DFT results

## Li2CdSTe [P3m1], (0001)-plane biaxial strain: +4.5%
PET-OMat-S (machine-learned potential) results
volume: 24.0 Å³ per atom

## ordered AlP0.5As0.5 [R3m]
DD-RSH-CAM results
computed electronic band gap: 2.13 eV